Calculated properties

bare monoclinic HfO2(-111), surface Hf atom (bonded to 5 O, and to F of the adsorbate; 1.2 Å below the adsorbate-free surface's top heavy atom) beside reacted WF6 (split into F5W (on Hf and O) and F (on Hf)), coverage 0.76 per nm² by r²SCAN+rVV10 (remark: other products may be lower) -> Hf-O bond length (min) 1.99 Å, length of the longest hafnium–oxygen bond 2.17 Å, distance from surface Hf to the bonded F atom of the adsorbate 2.34 Å